Computed values

* rhombohedral PdNiF6 (space group R-3), Cu at the Ni position (Cu_{Ni}), 1/4 substitution: SCAN+rVV10 (remark: doubtful) calculated largest spacing between adjacent energy levels near the Fermi level 0.566 eV
* Ge2Si3 (space group I41): r2SCAN calculated largest spacing between adjacent energy levels near the Fermi level 0.723 eV, calculated highest occupied to lowest unoccupied eigenvalue gap 0.723 eV
* trigonal SnHgS2 (space group P3m1), As at the S position (As_{S}) (site 1 of 2), 1/18 substitution: HSE06 calculated largest spacing between adjacent energy levels near the Fermi level 0.858 eV, calculated highest occupied to lowest unoccupied eigenvalue gap 0.000 eV
* Mg3CdSe4 (space group P-43m), neutral Cd vacancy, 32-atom cell: r2SCAN calculated largest spacing between adjacent energy levels near the Fermi level 2.415 eV, calculated highest occupied to lowest unoccupied eigenvalue gap 0.000 eV
* gamma-TeO2 (space group P212121): DSH calculated largest spacing between adjacent energy levels near the Fermi level 5.052 eV, calculated highest occupied to lowest unoccupied eigenvalue gap 5.052 eV [experiment: TeO2 (P41212): optical gap 3.5 eV]
* rhombohedral NaSr2InBr6 (space group R3): DSH calculated largest spacing between adjacent energy levels near the Fermi level 5.347 eV, calculated highest occupied to lowest unoccupied eigenvalue gap 5.347 eV
* rhombohedral MgB2GeO6 (space group R-3), neutral B vacancy (V_{B}), 40-site supercell: LDA calculated largest spacing between adjacent energy levels near the Fermi level 3.644 eV, calculated highest occupied to lowest unoccupied eigenvalue gap 0.231 eV
* monoclinic Pb3SnS3Se (space group Cm), neutral Se-on-Sn antisite (Se_{Sn}) (next to 3 S and 3 Se), 48-site supercell: HSE06 calculated largest spacing between adjacent energy levels near the Fermi level 0.377 eV, calculated highest occupied to lowest unoccupied eigenvalue gap 0.000 eV